Simulation summary

compound; case; theory; mean distance from tellurium in the sixth atomic layer to its bonded host neighbours [Å]; mean host–Te bond length for substitutional Te in the ninth atomic layer [Å]; mean host–Te bond length for substitutional Te in the top atomic layer, minus that site's H [Å]
H-terminated Si(001)-(2×1) under +3.0% biaxial strain; neutral Te atom on Si's site, in-plane supercell area 2.51 nm²; r2SCAN+rVV10; 2.68; 2.69; 2.66